Calculated properties

Rh2FeSc [#225] / r²SCAN / magnetic moment: 1.15 Bohr magnetons per atom
MnSn3 [P-1] / r²SCAN / volume: 24.2 A^3/atom
RuHfSc [#38] / r²SCAN / interband contribution to ε_2 at 0.5 eV: 33 / interband contribution to ε_2 at 0.75 eV: 28 / interband contribution to ε_2 at 1 eV: 26 / interband contribution to ε_2 at 1.25 eV: 22 / interband contribution to ε_2 at 1.5 eV: 26 / interband contribution to ε_2 at 2 eV: 22
V2KSbO8 [#62] / r²SCAN / electron occupation of the 3p subshell per potassium atom: 6.0 / mean energy of the filled potassium 3p states measured from the valence band edge: -10.79 eV / electron occupation of the 3d subshell per vanadium atom: 2.9 / mean energy of the filled vanadium 3d states measured from the valence band edge: -2.83 eV / electron occupation of the 5s subshell per antimony atom: 0.6 / mean energy of the filled antimony 5s states measured from the valence band edge: -7.86 eV
Co6CaAs4 [#187] / r²SCAN / shear modulus μ: 82.8 GPa / elastic modulus: 206 GPa / Poisson ratio (ν): 0.24 / crystal density: 7.88 g/cc / bulk modulus (K): 133 GPa / universal anisotropy: 0.05
Rh2Y2Sb [#71] / r²SCAN / electron occupation of the 5p subshell per antimony atom: 3.6 / normalized first moment of the occupied Sb 5p projected density of states about E_F: -3.73 eV
ErLiS2 [#166] / r²SCAN / absolute value of eQV_zz/h at the sulfur nucleus: 0.458 MHz / position of the highest-frequency peak in the sulfur NQR spectrum: 0.229 MHz
CrMoTa2 [#123] / r²SCAN / mean Bader effective charge Q_B of Ta: 0.44 e / mean Bader effective charge Q_B of Mo: -0.62 e / mean Bader effective charge Q_B of Cr: -0.25 e
Sn4Pd5Mg4 [#160] / r²SCAN / electron occupation of the 4d subshell per palladium atom: 9.5 / normalized first moment of the occupied Pd 4d projected density of states about E_F: -3.49 eV / electron occupation of the 5s subshell per tin atom: 1.6 / normalized first moment of the occupied Sn 5s projected density of states about E_F: -7.59 eV / electron occupation of the 5p subshell per tin atom: 3.2 / normalized first moment of the occupied Sn 5p projected density of states about E_F: -2.92 eV
Tb3Se4 [#220] / r²SCAN / density of electronic states at ε_F: 0.66 per eV per atom
Sn4Au3AgLa2 [#115] / r²SCAN / computed band gap E_g: 0.00 eV
Zn6ScY [#123] / r²SCAN / computed band gap E_g: 0.00 eV